Calculated properties

At the DFT (r2SCAN) level, orthorhombic Ca₃Sn₂O₇ in #36 shows a spontaneous electric polarisation (Ps) of 11.8 μC/cm², an upper-bound estimate of the polarization reversal barrier Eb of 33.1 meV/atom, an upper bound on the polar well depth of 33.1 meV/atom, an upper limit of the intrinsic coercive field of 53.0 MV/cm and an energy difference ΔE (non-polar reference minus polar structure) of 33.1 meV/atom.
According to DFT (r2SCAN), orthorhombic SrCaZnAsP in #36 has a spontaneous electric polarisation (Ps) of 20.5 μC/cm², an upper-bound estimate of the polarization reversal barrier Eb of 41.4 meV/atom, an upper bound on the polar well depth of 41.4 meV/atom, an upper limit of the intrinsic coercive field of 20.6 MV/cm and an energy difference ΔE (non-polar reference minus polar structure) of 41.4 meV/atom.
As measured, Ca3Ti2O7 (Cmc21) has a spontaneous polarisation of 8 μC/cm² (Ruddlesden-Popper). According to DFT (r2SCAN), Ruddlesden-Popper Ca₃Ti₂O₇ has a spontaneous electric polarisation (Ps) of 16.5 μC/cm², an upper-bound estimate of the polarization reversal barrier Eb of 9.0 meV/atom, an upper bound on the polar well depth of 9.0 meV/atom, an upper limit of the intrinsic coercive field of 11.3 MV/cm and an energy difference ΔE (non-polar reference minus polar structure) of 9.0 meV/atom.
In experiments on LiTaO3 (lithium niobate type, R3c), the spontaneous polarisation is 50 μC/cm² (maximum value). At the DFT (r2SCAN) level, rhombohedral lithium tantalate in #160 shows a spontaneous electric polarisation (Ps) of 72.6 μC/cm², an upper-bound estimate of the polarization reversal barrier Eb of 62.7 meV/atom, an upper bound on the polar well depth of 62.7 meV/atom, an upper limit of the intrinsic coercive field of 17.5 MV/cm and an energy difference ΔE (non-polar reference minus polar structure) of 62.7 meV/atom.
According to DFT (r2SCAN), orthorhombic ZnBeS₂ in #33 has a spontaneous electric polarisation (Ps) of 70.8 μC/cm², an upper-bound estimate of the polarization reversal barrier Eb of 202 meV/atom, an upper bound on the polar well depth of 202 meV/atom, an upper limit of the intrinsic coercive field of 41.1 MV/cm and an energy difference ΔE (non-polar reference minus polar structure) of 202 meV/atom.
At the DFT (r2SCAN) level, monoclinic calcium diphosphate in #12 shows a spontaneous electric polarisation (Ps) of 0.0 μC/cm².
According to DFT (r2SCAN), monoclinic Cd₂P₃Cl in #15 has a spontaneous electric polarisation (Ps) of 0.0 μC/cm².
According to r2SCAN+U, rhombohedral Ni₂InSbO₆ in #146 has a spontaneous electric polarisation (Ps) of 82.2 μC/cm², an upper-bound estimate of the polarization reversal barrier Eb of 209 meV/atom, an upper bound on the polar well depth of 67.7 meV/atom, an upper limit of the intrinsic coercive field of 120 MV/cm and an energy difference ΔE (non-polar reference minus polar structure) of 67.7 meV/atom.
At the DFT (r2SCAN) level, monoclinic RhP₃O₉ in #9 shows a spontaneous electric polarisation (Ps) of 0.5 μC/cm², an upper-bound estimate of the polarization reversal barrier Eb of 1.1 meV/atom, an upper bound on the polar well depth of 1.1 meV/atom and an energy difference ΔE (non-polar reference minus polar structure) of 1.1 meV/atom.
At the DFT (r2SCAN) level, orthorhombic Sr₂CaMoO₆ in #59 shows a spontaneous electric polarisation (Ps) of 0.0 μC/cm².
At the DFT (r2SCAN) level, CaMg2MoN4 in Pmn21 shows a spontaneous electric polarisation (Ps) of 101 μC/cm², an upper-bound estimate of the polarization reversal barrier Eb of 125 meV/atom, an upper bound on the polar well depth of 125 meV/atom, an upper limit of the intrinsic coercive field of 30.2 MV/cm and an energy difference ΔE (non-polar reference minus polar structure) of 125 meV/atom.
According to DFT (r2SCAN), monoclinic Bi₆TiV₂O₁₆ in #5 has a spontaneous electric polarisation (Ps) of 38.2 μC/cm², an upper-bound estimate of the polarization reversal barrier Eb of 21.1 meV/atom, an upper bound on the polar well depth of 21.1 meV/atom, an upper limit of the intrinsic coercive field of 10.1 MV/cm and an energy difference ΔE (non-polar reference minus polar structure) of 21.1 meV/atom.
According to r2SCAN+U, h-thulium orthoferrite (remark: 4f levels left out) has a spontaneous electric polarisation (Ps) of 8.1 μC/cm², an upper-bound estimate of the polarization reversal barrier Eb of 3.6 meV/atom, an upper bound on the polar well depth of 3.6 meV/atom, an upper limit of the intrinsic coercive field of 9.2 MV/cm and an energy difference ΔE (non-polar reference minus polar structure) of 3.6 meV/atom.
According to DFT (r2SCAN), wurtzite ZnO in P63mc has a spontaneous electric polarisation (Ps) of 84.5 μC/cm², an upper-bound estimate of the polarization reversal barrier Eb of 59.1 meV/atom, an upper bound on the polar well depth of 59.1 meV/atom, an upper limit of the intrinsic coercive field of 20.5 MV/cm and an energy difference ΔE (non-polar reference minus polar structure) of 59.1 meV/atom.
According to DFT (r2SCAN), orthorhombic Ca₂TaN₃ in #36 has a spontaneous electric polarisation (Ps) of 55.4 μC/cm², an upper-bound estimate of the polarization reversal barrier Eb of 50.0 meV/atom, an upper bound on the polar well depth of 50.0 meV/atom, an upper limit of the intrinsic coercive field of 14.7 MV/cm and an energy difference ΔE (non-polar reference minus polar structure) of 50.0 meV/atom.
At the DFT (r2SCAN) level, orthorhombic Mg₂GaSbN₄ in #31 shows a spontaneous electric polarisation (Ps) of 119 μC/cm², an upper-bound estimate of the polarization reversal barrier Eb of 116 meV/atom, an upper bound on the polar well depth of 116 meV/atom, an upper limit of the intrinsic coercive field of 31.0 MV/cm and an energy difference ΔE (non-polar reference minus polar structure) of 116 meV/atom.